DFT results

With scalar-relativistic ωB97M-V, we obtain for an isolated pair of neutral Cs and Pb atoms (lowest electronic state found, relative to the separate atoms) (remark: not checked against measurements) an interatomic potential at 0.4 Å of 9431.7 eV, an interatomic potential at 0.45 Å of 6641.4 eV, an interatomic potential at 0.5 Å of 4837.7 eV, an interatomic potential at 0.6 Å of 2707.7 eV, an interatomic potential at 0.7 Å of 1583.7 eV and an interatomic potential at 0.8 Å of 976.8 eV.
Calculations on the isolated neutral Al–K diatomic system (lowest-lying state found, measured from the free-atom dissociation limit) with scalar-relativistic CCSD(T) (remark: not checked against measurements) yield an interatomic potential at 0.125 Å of 12270.8 eV, an interatomic potential at 0.15 Å of 8950.5 eV, an interatomic potential at 0.2 Å of 5163.8 eV, an interatomic potential at 0.25 Å of 3244.3 eV, an interatomic potential at 0.3 Å of 2198.7 eV and an interatomic potential at 0.35 Å of 1589.6 eV.
Calculations on the isolated neutral S–Zr diatomic system (lowest-lying state found, measured from the free-atom dissociation limit) with scalar-relativistic CCSD(T) (remark: not checked against measurements; less sure, as one determinant describes the pair poorly) yield an interatomic potential at 1.1 Å of 75.58 eV and an interatomic potential at 1.2 Å of 48.63 eV.
With scalar-relativistic r²SCAN, we obtain for the isolated neutral V–Se diatomic system (lowest-lying state found, measured from the free-atom dissociation limit) (remark: not checked against measurements; r2SCAN's free V atom has a configuration that isn't the lowest in CCSD(T)) an interatomic potential at 1.5 Å of 8.905 eV, an interatomic potential at 1.6 Å of 3.851 eV, an interatomic potential at 1.8 Å of -1.627 eV and an interatomic potential at 2 Å of -3.656 eV.
With scalar-relativistic MP2, we obtain for the isolated neutral N–Zn diatomic system (lowest-lying state found, measured from the free-atom dissociation limit) (remark: not checked against measurements; less sure, as one determinant describes the pair poorly) an interatomic potential at 1.5 Å of 2.448 eV and an interatomic potential at 1.6 Å of 1.259 eV.
Calculations on the isolated neutral He–Xe diatomic system (lowest-lying state found, measured from the free-atom dissociation limit) with scalar-relativistic Hartree-Fock (remark: the same calculation in r2SCAN missed its lab check on noble gases' repulsion below 80 eV) yield an interatomic potential at 0.35 Å of 663.0 eV, an interatomic potential at 0.4 Å of 481.9 eV, an interatomic potential at 0.45 Å of 363.0 eV, an interatomic potential at 0.5 Å of 280.9 eV, an interatomic potential at 0.6 Å of 174.4 eV and an interatomic potential at 0.7 Å of 110.1 eV.
Calculations on the isolated neutral Ca–W diatomic system (lowest-lying state found, measured from the free-atom dissociation limit) with scalar-relativistic CCSD(T) (remark: not checked against measurements; lacks spin-orbit coupling, which matters here) yield an interatomic potential at 1.6 Å of 10.09 eV, an interatomic potential at 1.8 Å of 4.322 eV, an interatomic potential at 2.2 Å of 1.075 eV, an interatomic potential at 2.4 Å of -0.057 eV and an interatomic potential at 2.6 Å of -0.673 eV.
With scalar-relativistic MP2, we obtain for the isolated neutral Sb–Cs diatomic system (lowest-lying state found, measured from the free-atom dissociation limit) (remark: not checked against measurements) an interatomic potential at 2.8 Å of 0.008 eV and an interatomic potential at 3 Å of -0.482 eV.
Calculations on the isolated neutral Cu–In diatomic system (lowest-lying state found, measured from the free-atom dissociation limit) with scalar-relativistic Hartree-Fock (remark: not checked against measurements) yield an interatomic potential at 2.2 Å of 0.626 eV.
Calculations on the isolated neutral Al–Hg diatomic system (lowest-lying state found, measured from the free-atom dissociation limit) with scalar-relativistic r²SCAN (remark: not checked against measurements) yield an interatomic potential at 0.25 Å of 9759.1 eV, an interatomic potential at 0.3 Å of 6261.3 eV, an interatomic potential at 0.35 Å of 4223.3 eV, an interatomic potential at 0.4 Å of 2951.1 eV, an interatomic potential at 0.45 Å of 2107.2 eV and an interatomic potential at 0.5 Å of 1530.8 eV.
With scalar-relativistic Hartree-Fock, we obtain for the isolated neutral Mg–Mn diatomic system (lowest-lying state found, measured from the free-atom dissociation limit) (remark: not checked against measurements) an interatomic potential at 0.15 Å of 10322.3 eV, an interatomic potential at 0.2 Å of 5883.4 eV, an interatomic potential at 0.25 Å of 3713.1 eV, an interatomic potential at 0.3 Å of 2528.7 eV, an interatomic potential at 0.35 Å of 1718.6 eV and an interatomic potential at 0.4 Å of 1189.3 eV.
With scalar-relativistic Hartree-Fock, we obtain for the isolated neutral Fe–As diatomic system (lowest-lying state found, measured from the free-atom dissociation limit) (remark: not checked against measurements) an interatomic potential at 1.2 Å of 44.28 eV, an interatomic potential at 1.3 Å of 29.02 eV, an interatomic potential at 1.4 Å of 19.29 eV, an interatomic potential at 1.5 Å of 13.06 eV, an interatomic potential at 1.6 Å of 8.913 eV and an interatomic potential at 1.8 Å of 3.904 eV.